Compound, Symmetry, Case, Theory, Remark, Surface energy [J m⁻²]
HfNi4Zn(210) surface, "F-43m, No. 216", treated as non-magnetic, r2SCAN, -, 2.39
TaGaAs(20-3) surface, "C2/m, No. 12", -, r2SCAN, -, 1.29
Al3VO6(001) surface, "P2_1/m, No. 11", alt. termination, r2SCAN+U, -, 0.88
Pt3Te8(10-11) surface, "R-3, No. 148", -, RPBE, -, 0.14
LiCuAl(103) surface, "Imma, No. 74", -, r2SCAN, -, 1.21
Sr2InAlO5(411) surface, "Ima2, No. 46", -, r2SCAN, may be polar, 1.35
AgCO3, Cmcm, (110) surface, r2SCAN, -, 0.17
Pt2CoGa(112) surface, "I4/mmm, No. 139", -, r2SCAN, -, 1.52
ordered Ba1.5Sr0.5C3(101) surface, "Pm, No. 6", -, r2SCAN+rVV10, -, 0.63
Ca5Au2Pb4, Pbam, (100) surface, r2SCAN, -, 0.69
CaLu2O4, P4122, (100) surface, r2SCAN, -, 1.34
Zr2Ti19Al39(100) surface, "Pmm2, No. 25", -, r2SCAN, -, 1.90
Mo2Ni21B7, Fm-3m, (111) surface, r2SCAN, -, 2.27
Pd4Pt4Bi(301) surface, "I4/mmm, No. 139", -, r2SCAN+rVV10, -, 1.70
KIrGe(001) surface, "P4/nmm, No. 129", -, r2SCAN, -, 0.08
Mg2Pt4Si(111) surface, "P4/mmm, No. 123", -, r2SCAN, -, 1.60
LiBa24Sb6I29(100) surface, "C2/m, No. 12", -, r2SCAN, -, 0.09
thiospinel CuIr2S4(111) surface, "Fd-3m, No. 227", -, r2SCAN+rVV10, -, 1.28
KBaHfWO6(100) surface, "F-43m, No. 216", -, r2SCAN, -, 1.17
ordered Cs0.25Rb0.75CdCl3(321) surface, "Im-3, No. 204", -, r2SCAN+rVV10, perhaps lowered by a distortion, 0.40
HfAuIn(100) surface, "F-43m, No. 216", -, PBEsol, -, 1.85
TiTaN2, P-6m2, (10-11) surface, r2SCAN, -, 2.60
WAlGe, P3212, (11-22) surface, r2SCAN, -, 2.13
PbLa3Sb4S12, P1, (10-1) surface, r2SCAN+rVV10, -, 0.31
Sr2MgWO6(101) surface, "I4/m, No. 87", -, r2SCAN, -, 1.37
MgZnAlO2(BO3), "Pbam, No. 55", (001) slab, PBEsol, -, 1.08
YPtAl(210) surface, "Pnma, No. 62", -, r2SCAN, -, 1.38
Sc3Zr4Ir4Cu3Sn3Sb4(11-2) surface, "C2, No. 5", -, r2SCAN, may be polar, 1.70
LiPd2Al3, P-3m1, (01-11) surface, r2SCAN, -, 1.30
Al2Si2O7(001) surface, "Pnma, No. 62", -, r2SCAN, -, 1.07
B2AsP(001) surface, "I-42d, No. 122", -, r2SCAN+rVV10, -, 2.23
Zr6VBr11, P-1, (02-1) surface, r2SCAN+rVV10, -, 0.21